Simulation summary

ωB97M-V without VV10//ωB97X-D3(BJ) run on gaseous BCl2(NHMe), name: dichloro(methylamino)borane finished: μ = 3.01 D
ωB97M-V without VV10//ωB97X-D3(BJ) run on gaseous Pt(CO)2(SMe2), name: dicarbonyl(dimethyl sulfide)platinum finished: μ = 4.91 D
scalar-relativistic r2SCAN run on pair of neutral Zr and In atoms in vacuum, lowest-energy state found, μ > 0 for In(δ+) polarity finished: dipole moment with the atoms 0.7 Å apart = -5.06 D, dipole moment with the atoms 0.8 Å apart = -4.82 D, dipole moment with the atoms 0.9 Å apart = -5.26 D, dipole moment with the atoms 1 Å apart = -5.82 D, dipole moment with the atoms 1.1 Å apart = -6.25 D, dipole moment with the atoms 1.2 Å apart = -1.19 D
ωB97X-D3(BJ) run on gaseous W(SiH3O)2Cl2 finished: dipole moment μ = 2.06 D
scalar-relativistic r2SCAN run on pair of neutral Ga and I atoms in vacuum, lowest-energy state found, μ > 0 for I(δ+) polarity finished: dipole moment with the atoms 1.3 Å apart = 3.19 D, dipole moment with the atoms 1.4 Å apart = 3.20 D, dipole moment with the atoms 1.5 Å apart = 3.11 D, dipole moment with the atoms 1.6 Å apart = 2.94 D, dipole moment with the atoms 1.8 Å apart = 2.29 D, dipole moment with the atoms 2 Å apart = 1.31 D
PBE0-D3(BJ) run on gaseous Al(N(CH3)2)Br2 finished: dipole moment μ = 2.14 D, ε_HOMO = -6.85 eV, theoretical frontier orbital energy gap = 5.82 eV, zero-point vibrational energy = 223.7 kJ/mol, S°(298 K) = 399 J/(mol K)
scalar-relativistic r2SCAN run on pair of neutral Ti and As atoms in vacuum, lowest-energy state found, μ > 0 for As(δ+) polarity finished: dipole moment with the atoms 1.2 Å apart = -1.80 D, dipole moment with the atoms 1.3 Å apart = 0.35 D, dipole moment with the atoms 1.4 Å apart = -0.65 D, dipole moment with the atoms 1.5 Å apart = -1.46 D, dipole moment with the atoms 1.6 Å apart = -2.08 D, dipole moment with the atoms 1.8 Å apart = -3.90 D
PBE0-D3(BJ) run on gaseous SnEtCl3 finished: electric dipole moment = 3.79 D, ε_HOMO = -8.72 eV, theoretical E_LUMO − E_HOMO = 6.72 eV, ZPVE = 180.8 kJ/mol, S°(298 K) = 420 J/(mol K), harmonic IR peak position of the most intense band = 381 cm^-1
ωB97M-V without VV10//ωB97X-D3(BJ) run on gaseous ZrF4(AsH3), name: (arsine)tetrafluorozirconium finished: μ = 3.97 D
rev-vdW-DF2 run on gaseous Ta4F20, from the crystal with space group C2/m, 1 formula unit per primitive cell finished: dipole moment μ = 0.00 D, Ta-F bond length (avg.) = 1.941 Å
ωB97M-V without VV10//ωB97X-D3(BJ) run on gaseous SeEtF, name: ethylfluoroselenium finished: μ = 2.54 D
ωB97M-V without VV10//ωB97X-D3(BJ) run on gaseous SiMe2(NHMe), name: dimethyl(methylamido)silicon finished: μ = 0.94 D
ωB97M-V without VV10//ωB97X-D3(BJ) run on gaseous SnH3, name: tin trihydride finished: μ = 0.33 D
ωB97X-D3(BJ) run on gaseous MoO(NH2)F3 finished: dipole moment μ = 4.47 D
ωB97M-V without VV10//ωB97X-D3(BJ) run on gaseous Ga(NMe2)3, name: tris(dimethylamido)gallium finished: μ = 0.00 D
PBE0-D3(BJ) run on gaseous AlH2(OSiMe3) finished: electric dipole moment = 0.51 D, ε_HOMO = -7.83 eV, theoretical E_LUMO − E_HOMO = 6.77 eV, ZPVE = 337.5 kJ/mol, S°(298 K) = 435 J/(mol K), harmonic IR peak position of the most intense band = 1106 cm^-1
ωB97X-D3(BJ) run on gaseous AlBrI2 finished: dipole moment μ = 0.42 D
scalar-relativistic r2SCAN run on pair of neutral He and La atoms in vacuum, lowest-energy state found, μ > 0 for La(δ+) polarity finished: dipole moment with the atoms 0.1 Å apart = 1.50 D, dipole moment with the atoms 0.125 Å apart = 1.46 D, dipole moment with the atoms 0.15 Å apart = -0.27 D, dipole moment with the atoms 0.2 Å apart = -0.12 D, dipole moment with the atoms 0.25 Å apart = 0.03 D, dipole moment with the atoms 0.3 Å apart = 0.16 D
ωB97M-V without VV10//ωB97X-D3(BJ) run on gaseous Ge(OAc)2, name: bis(acetato)germanium finished: μ = 1.62 D
PBE0-D3(BJ) run on gaseous Ti(vinyl)(OMe)3 finished: electric dipole moment = 1.97 D, ε_HOMO = -7.27 eV, theoretical E_LUMO − E_HOMO = 6.30 eV, ZPVE = 436.4 kJ/mol, S°(298 K) = 519 J/(mol K), harmonic IR peak position of the most intense band = 1202 cm^-1
scalar-relativistic r2SCAN run on pair of neutral B and Te atoms in vacuum, lowest-energy state found, μ > 0 for Te(δ+) polarity finished: dipole moment with the atoms 1.6 Å apart = 0.80 D, dipole moment with the atoms 1.8 Å apart = 0.42 D
scalar-relativistic r2SCAN run on pair of neutral Mn and Sn atoms in vacuum, lowest-energy state found, μ > 0 for Sn(δ+) polarity finished: dipole moment with the atoms 0.7 Å apart = 1.20 D, dipole moment with the atoms 0.8 Å apart = 1.68 D, dipole moment with the atoms 0.9 Å apart = -2.01 D, dipole moment with the atoms 1 Å apart = 0.73 D, dipole moment with the atoms 1.1 Å apart = -0.90 D, dipole moment with the atoms 1.2 Å apart = -1.72 D
PBE0-D3(BJ) run on gaseous AlMe2(hmds), hmds: bis(trimethylsilyl)amido finished: electric dipole moment = 0.11 D, ε_HOMO = -6.74 eV, theoretical E_LUMO − E_HOMO = 6.32 eV, ZPVE = 787.5 kJ/mol, S°(298 K) = 634 J/(mol K), harmonic IR peak position of the most intense band = 989 cm^-1
PBE0-D3(BJ) run on gaseous AgMe finished: electric dipole moment = 2.05 D, ε_HOMO = -6.26 eV, theoretical E_LUMO − E_HOMO = 4.38 eV, ZPVE = 91.1 kJ/mol, S°(298 K) = 254 J/(mol K), harmonic IR peak position of the most intense band = 682 cm^-1